Computed values

1. wurtzite Al$_{0.67}$Sc$_{0.33}$N doped with 8.33% La on the cation sites, (0001) film, -1% epitaxial strain, one Al$_{28}$Sc$_{16}$La$_4$N$_{48}$ SQS supercell, single-domain state: r2SCAN (remark: not checked against measurements) piezoelectric constant e33 2.09 C/m², piezoelectric constant e31 -0.62 C/m², piezoelectric constant e15 -0.49 C/m², piezoelectric constant e31,f of a clamped film -1.71 C/m²